Task: estimate the PBEsol result for the (110) facet of diamond cubic Sn (H-passivated thin film, t = 4.6 Å).
Answer: distance between the film's outermost nuclei other than H 2.219 Å and shortest distance between two atoms other than H 2.784 Å

Task: estimate the PBE result for the (110) facet of Ge (H-passivated thin film, t = 8.1 Å).
Answer: distance between the film's outermost nuclei other than H 6.004 Å and shortest distance between two atoms other than H 2.470 Å

Q: What does PBE give for the (0001) surface of SiSn (P-6m2) (21.1 Å film, hydrogen-capped)?
A: The distance between the film's outermost nuclei other than H is 18.21 Å and the shortest distance between two atoms other than H is 2.383 Å.

Task: estimate the PBEsol result for the (10-10) facet of 4H-SiC (#186) (H-passivated thin film, t = 8.0 Å).
Answer: distance between the film's outermost nuclei other than H 7.096 Å and shortest distance between two atoms other than H 1.878 Å

Q: What does PBEsol give for the (110) facet of zinc-blende SnC (H-passivated thin film, t = 5.3 Å)?
A: The distance between the film's outermost nuclei other than H is 3.539 Å and the shortest distance between two atoms other than H is 2.156 Å.

Task: estimate the PBEsol result for the (11-20) surface of SnSi5 (P3m1) (4.0 Å film, hydrogen-capped).
Answer: distance between the film's outermost nuclei other than H 2.155 Å and shortest distance between two atoms other than H 2.339 Å

Q: What does PBEsol give for the (100) facet of ordered Ge0.8Si0.2 (#12) (H-passivated thin film, t = 11.5 Å)?
A: The distance between the film's outermost nuclei other than H is 10.30 Å and the shortest distance between two atoms other than H is 2.350 Å.

Task: estimate the PBE result for the (111) facet of diamond (C) (H-passivated thin film, t = 10.3 Å).
Answer: distance between the film's outermost nuclei other than H 8.726 Å and shortest distance between two atoms other than H 1.538 Å